First-principles data

Task: estimate the PET-OMat-S (machine-learned potential) result for MgPt4Ni2Pd2 [Imm2].
Answer: atomic volume 14.5 Å3/atom

Q: What does DFT (PBEsol) give for Pd7Li3 [C2/m]?
A: The theoretical energy band gap is 0.00 eV.

Q: What does DFT (r2SCAN) give for MgCd3Zn2S6 [P3m1]?
A: The atomic volume is 23.0 Å3/atom.

Task: estimate the GLLB-SC result for GaAl2P3 [P3m1].
Answer: hole effective mass (harmonic mean over directions) 0.326 m_e

Task: estimate the DFT (r2SCAN) result for Mn2Ni3Zn [P-3m1].
Answer: net spin moment 1.62 μB/atom

Q: What does SevenNet-0 (machine-learned potential) give for La2Ni4CuSi3 [P-4m2] (remark: without LO-TO splitting)?
A: The highest optical phonon frequency at Γ is 296 cm^-1.

Task: estimate the SevenNet-l3i5 (machine-learned potential) result for Cr2Ir3 [I4/mmm] (remark: without LO-TO splitting).
Answer: highest optical phonon frequency at Γ 294 cm^-1

Task: estimate the HSE06+D3 result for CFN [I4mm] (remark: doubtful: two programs disagree under rVV10).
Answer: a-axis lattice constant 4.341 angstrom

Task: estimate the DFT (r2SCAN) result for LuInSe2 [R-3m].
Answer: lowest q = 0 optical phonon frequency ν_opt (minus sign if imaginary) 32.19 cm^-1

Q: What does SevenNet-l3i5 (machine-learned potential) give for FePtNi [Amm2] (remark: doubtful: it relaxed to a cell whose proportions differ from the given one's by over 8%)?
A: The formation energy per atom is -0.16 eV atom⁻¹.

Task: estimate the DFT (PBEsol) result for UCu2P2O10 [C2/m].
Answer: Debye temperature ΘD from the average sound velocity 359.8 K

Task: estimate the rSCAN result for MnRh2Ga [Fm-3m].
Answer: net spin moment 1.07 μB/atom

Q: What does hybrid DFT (HSE06) give for CsCrTeO6 [P312] (at a pressure of 5 GPa)?
A: The net spin moment is 0.11 μB/atom.

Q: What does rVV10 give for C5H5N3O [P-1] (remark: doubtful)?
A: The hole effective mass (harmonic mean over directions) is 2.224 m_e.

Task: estimate the r²SCAN+SOC result for Rh7Cd [Fm-3m].
Answer: formation energy per atom 0.03 eV atom⁻¹

Q: What does PBEsol+SOC give for Fe6IrAl [R-3m]?
A: The theoretical energy band gap is 0.00 eV.